MnMg2N3 [Cmc21, orthorhombic]; HSE06; computed direct gap Eg^dir 1.85 eV
YNaFr2Cl6 [Fm-3m, cubic]; r2SCAN+rVV10; electron DOS effective mass 4.5 mₑ; CB effective density of states at 300 K 2.4e+20 cm⁻³; energy separation to the next conduction band 0.00 eV; mh 2.5 mₑ; m*_DOS,h 9.5 mₑ; effective density of states for holes at T = 300 K 7.4e+20 cm⁻³
WTbO4Br [P-1, triclinic]; r2SCAN; hole effective mass along a 0.39 mₑ
GaPd3Y2Si4 [P-4m2, tetragonal]; r2SCAN; real permittivity ε′ at 633 nm 2.9; absorptive part ε2 of the complex permittivity for 633 nm light 18
Hf2Fe3Ge [R-3m]; r2SCAN; cell volume per atom 15 Å³ per atom
In3PtNi2Mg3 [P-62m, hexagonal]; r2SCAN; E_form -0.3 eV atom⁻¹
Ga10NiY3 [Pmmm, orthorhombic]; r2SCAN; Y 4d orbital occupancy per atom 2.0; DOS-weighted average of E − EF over occupied Y 4d states -2.41 eV; Ni 3d orbital occupancy per atom 8.9; DOS-weighted average of E − EF over occupied Ni 3d states -2.49 eV; Ga 4s orbital occupancy per atom 1.0; DOS-weighted average of E − EF over occupied Ga 4s states -7.37 eV
V6C3N [R3, rhombohedral]; r2SCAN; single-crystal elastic constant C11 450 GPa; single-crystal elastic constant C12 199 GPa; single-crystal elastic constant C13 193 GPa; single-crystal elastic constant C33 458 GPa; single-crystal elastic constant C44 125 GPa; single-crystal elastic constant C14 -3.2 GPa
PdHf2H2 [I4/mmm, tetragonal]; r2SCAN; N(EF) including spin-orbit coupling 0.71 per eV per atom
PtMnLi3O6 [C2, monoclinic]; r2SCAN shifted to the HSE06 gap; n∞ 3.62; ion-clamped dielectric constant 13.1; refractive index n (λ = 589 nm) 1.92; zero-frequency electronic birefringence Δn(0) 2.316; optical birefringence at 589 nm 0.817; photon energy hν at the 1 per micron onset of direct absorption 0.74 eV
Ca3Ru2Ga9 [Immm]; r2SCAN; DOS at EF 0.52 per eV per atom
SnTiSe2 [P-6m2, hexagonal]; r2SCAN; magnetisation μ0M 0.086 T; spin polarization ratio at the Fermi level 66 %
In3NiSc12 [P4/mmm, tetragonal]; r2SCAN; In 5p orbital occupancy per atom 2.9; DOS-weighted average of E − EF over occupied In 5p states -1.87 eV
Ga2AuIr2 [P4/mbm, tetragonal]; r2SCAN; lightness (L*) 79; a* -1; color parameter b* 12; metric chroma C*ab 12
Mn3OF8 [P-1, triclinic]; r2SCAN+U; conduction-band effective mass 4.60 mₑ
BiPdTi [I4/mmm, tetragonal]; r2SCAN; net magnetization 0.4 μB/atom
RhCr2NaO8 [C2/m, monoclinic]; r2SCAN; mean atoms-in-molecules (AIM) charge on Na 0.91 e; mean atoms-in-molecules (AIM) charge on Cr 2.18 e; mean atoms-in-molecules (AIM) charge on Rh 1.64 e; mean atoms-in-molecules (AIM) charge on O -0.86 e
GaZn2CuSc4 [R-3m, rhombohedral]; r2SCAN; imaginary part of the dielectric constant due to interband transitions at 3 eV 14; imaginary part of the dielectric constant due to interband transitions at 5 eV 8.7
Ta4CuTe4Se4 [F-43m, cubic]; r2SCAN; N(EF) including spin-orbit coupling 0.49 per eV per atom
Y9Ga5S21 [R3]; r2SCAN; cell volume per atom 21 Å³ per atom
YSc2Cu [Cmcm]; r2SCAN; mean atoms-in-molecules (AIM) charge on Y 1.20 e; mean atoms-in-molecules (AIM) charge on Sc 0.84 e; mean atoms-in-molecules (AIM) charge on Cu -2.87 e
MgSiF6·6H2O [P21/c, monoclinic]; r2SCAN+rVV10; nearest-neighbour H–O distance 0.97 Å; nearest-neighbour Si–F distance 1.69 Å; nearest-neighbour Mg–O distance 2.04 Å
CrBa2SbO6 [Fm-3m, cubic]; r2SCAN+U; net magnetization 0.0 μB/atom
AuPtLa2 [Amm2, orthorhombic]; r2SCAN; real permittivity ε′ at 633 nm -4.6; absorptive part ε2 of the complex permittivity for 633 nm light 11